Task: estimate the DFT (PBEsol) result for rhombohedral Pb3SnTe4 [R-3m, #166].
Answer: volume 32.8 Å³ per atom

Q: What does DFT (r2SCAN) give for GaSbSSe3 [P1]?
A: The volume is 29.3 Å³ per atom.

Task: estimate the DFT-LDA result for tetragonal Ga4AlN5 [I-4, #82].
Answer: volume 11.0 Å³ per atom

Q: What does PET-OMat-S (machine-learned potential) give for orthorhombic Ba2SrSiCl2 [Immm, #71]?
A: The volume is 35.7 Å³ per atom.

Task: estimate the MACE-MPA-0+D3(BJ) (machine-learned potential) result for monoclinic Y2O2IBr [C2/m, #12].
Answer: volume 22.3 Å³ per atom

Q: What does BEEF-vdW give for tetragonal Hg4SSeTe2 [I-42m, #121] (-1.2% uniaxial strain along [110])?
A: The volume is 33.8 Å³ per atom.

Q: What does hybrid DFT (HSE06) give for BaPt2Zn2 [I4/mmm] (at 2 GPa)?
A: The volume is 20.7 Å³ per atom.

Q: What does PET-OMat-S (machine-learned potential) give for trigonal K3HCl2 [P-3m1, #164] (-0.75% uniaxial strain along [11-20])?
A: The volume is 29.6 Å³ per atom.